{"compound": "orthorhombic N2OSi2", "space_group": "Cmc21", "system": "C-on-Si substitution", "method": "r²SCAN", "remark": "this charge state isn't settled", "d_NN(C–N) at q = -4 [Å]": 1.51, "off-centre displacement of the C atom at charge -4 [Å]": 1.35}